{"formula": "ErYMgS4", "sg": "Imma", "xc": "r2SCAN", "volume per atom [A^3/atom]": 24.4}